At the DFT-r2SCAN level, a neutral Te vacancy (3-fold site) in RhAgTe4 (P2/m) (24-atom cell) shows a mean outward shift of the defect site's first shell of neighbours of 0.036 Å and a largest shift of a host atom of 0.124 Å.
At the DFT-r2SCAN level, Ir(Cr)[0] in MoCr₄Ir intermetallic (F4̄3m) (24-atom cell) shows a mean outward shift of the defect site's first shell of neighbours of 0.081 Å and a largest shift of a host atom of 0.091 Å.
According to DFT-r2SCAN, Si(Ge)[0] (site 1 of 2) in GeSi₃C₃Sn (P3m1) (48-atom cell) has a mean outward shift of the defect site's first shell of neighbours of -0.032 Å and a largest shift of a host atom of 0.032 Å.
At the r²SCAN+rVV10 level, Cl(Tc)[0] in β-TcCl₃ (32-atom cell) shows a mean outward shift of the defect site's first shell of neighbours of 0.331 Å and a largest shift of a host atom of 0.687 Å.
According to DFT-r2SCAN, Al(Ga)[0] in Sr₂GaAl₇ intermetallic (P4̄m2) (40-atom cell) has a mean outward shift of the defect site's first shell of neighbours of 0.022 Å and a largest shift of a host atom of 0.037 Å.
At the DFT-r2SCAN level, Nb(Ti)[0] in Ti₂NbGe₂ (titanium niobium germanide) (P4/mbm) (40-atom cell) shows a mean outward shift of the defect site's first shell of neighbours of 0.027 Å and a largest shift of a host atom of 0.041 Å.
At the DFT-PBEsol level, V(Mo)[0] in ScMo₂Fe₉ intermetallic (R3̄m) (36-atom cell) shows a mean outward shift of the defect site's first shell of neighbours of -0.021 Å and a largest shift of a host atom of 0.109 Å.
At the DFT-r2SCAN level, Cr(Nb)[0] in NbCrCN (R3m) (28-atom cell) shows a mean outward shift of the defect site's first shell of neighbours of -0.052 Å and a largest shift of a host atom of 0.066 Å.
At the DFT-r2SCAN level, a neutral Te vacancy (site 1 of 3) in Pb6S2SeTe3 (C2) (36-atom cell) shows a mean outward shift of the defect site's first shell of neighbours of -0.228 Å and a largest shift of a host atom of 0.689 Å.
At the DFT-PBEsol level, Hf(Ru)[0] (9-fold site) in Hf₃Ru₄Fe intermetallic (P4/mmm) (32-atom cell) shows a mean outward shift of the defect site's first shell of neighbours of 0.075 Å and a largest shift of a host atom of 0.096 Å.
At the DFT-r2SCAN level, a neutral Cl vacancy in Cs2ThCl6 (P-3m1) (27-atom cell) shows a mean outward shift of the defect site's first shell of neighbours of 0.080 Å and a largest shift of a host atom of 0.236 Å.
At the DFT-r2SCAN level, V(Y)[0] (next to 3 Sn, 3 Te and 2 Y) in Y₁₀Sn₃Te₃ (yttrium tin telluride) (P6̄2m) (32-atom cell) shows a mean outward shift of the defect site's first shell of neighbours of -0.043 Å and a largest shift of a host atom of 0.227 Å.
According to DFT-r2SCAN, V(N)[0] (site 4 of 5) in Zr₈C₃N₅ (Cm) (48-atom cell) has a mean outward shift of the defect site's first shell of neighbours of 0.086 Å and a largest shift of a host atom of 0.098 Å.
At the DFT-r2SCAN level, Na(Li)[0] in Na₂Li₂SrP₂ (sodium lithium strontium phosphide) (R3̄m) (49-atom cell) shows a mean outward shift of the defect site's first shell of neighbours of 0.131 Å and a largest shift of a host atom of 0.131 Å.
At the DFT-r2SCAN level, V(Si)[0] in Ta₂SiGe (Pmm2) (32-atom cell) shows a mean outward shift of the defect site's first shell of neighbours of -0.064 Å and a largest shift of a host atom of 0.372 Å.
At the DFT-r2SCAN level, V(Au)[0] (site 2 of 5) in Au₁₂CuIn₃ intermetallic (P4/mmm) (32-atom cell) shows a mean outward shift of the defect site's first shell of neighbours of -0.036 Å and a largest shift of a host atom of 0.072 Å.
At the DFT-HSE06 level, V(Au)[0] in MgAu₂O₄ (magnesium gold oxide) (C2/c) (28-atom cell) shows a mean outward shift of the defect site's first shell of neighbours of 0.182 Å and a largest shift of a host atom of 0.527 Å.
According to DFT-r2SCAN, In(Al)[0] in AlIn₃P₂Sb₂ (Fmm2) (32-atom cell) has a mean outward shift of the defect site's first shell of neighbours of 0.140 Å and a largest shift of a host atom of 0.148 Å.
At the DFT-r2SCAN level, V(As)[0] (site 3 of 5) in Al₅GaPAs₅ (Pmm2) (24-atom cell) shows a mean outward shift of the defect site's first shell of neighbours of -0.150 Å and a largest shift of a host atom of 0.874 Å.
According to DFT-PBEsol, V(Ga)[0] (12-fold site) in Co₅Ga₆ intermetallic (C2/m) (33-atom cell) has a mean outward shift of the defect site's first shell of neighbours of -0.031 Å and a largest shift of a host atom of 0.154 Å.
According to DFT-r2SCAN, V(Lu)[0] in Lu₂GeSiO₇ (Cm) (33-atom cell) (remark: doubtful) has a mean outward shift of the defect site's first shell of neighbours of 0.443 Å and a largest shift of a host atom of 0.875 Å.
At the DFT-r2SCAN level, V(Cd)[0] (site 1 of 3) in Cd₅HgTe₆ (cadmium mercury telluride) (R3) (24-atom cell) shows a mean outward shift of the defect site's first shell of neighbours of -0.195 Å and a largest shift of a host atom of 0.234 Å.
At the DFT-r2SCAN level, In(Al)[0] (site 2 of 2) in InAl₃Sb₄ (indium aluminum antimonide) (I4̄2m) (32-atom cell) shows a mean outward shift of the defect site's first shell of neighbours of 0.120 Å and a largest shift of a host atom of 0.120 Å.
According to DFT-r2SCAN, Sn(Ge)[0] (site 1 of 2) in SnSiGe₂ (C222) (24-atom cell) has a mean outward shift of the defect site's first shell of neighbours of 0.117 Å and a largest shift of a host atom of 0.140 Å.